Calculated properties

## SiH2Cl2 adsorbed on Si-terminated MnP-type RhSi(011) (axes b < a < c) precovered with 4.4 CH2CHCH2 per nm², 1.58 nm² cell
rev-vdW-DF2 results
Cl–Si bond length in the adsorbate: 2.06 angstrom
Si–H bond length in the adsorbate: 1.48 angstrom